We ran r2SCAN+D4 on Bi2Cd2S3I4 (P-3m1) and found that its electron effective mass is 0.26 m₀.